DFT results

HISS predicts that an O vacancy with added H and F near the interface of amorphous Al2O3 on β-Ga2O3(-201) (1.1 Å into the amorphous Al2O3 from interface 1) (remark: one site in one model; a lower structure may be missing; its depth differs with its charge; not checked against measurements) has an energy to remove the bound H and F as free atoms at constant charge +2 of 9.42 eV, a binding energy (positive if bound) relative to a free H atom and a free F atom (Fermi level at the VBM of β-Ga2O3) of 9.42 eV and a binding energy (positive if bound) relative to a free H atom and a free F atom (Fermi level at mid-gap of β-Ga2O3) of 9.42 eV.